Simulation summary

At the GGA-PBEsol level, hexagonal CuNi (space group P-6m2) (remark: doubtful) shows a density of states within about 0.2 eV of the Fermi level of 0.897 states/eV per atom, a spin polarisation near the Fermi level of -15.78 % and a largest spin moment on one atom of 0.114 μB.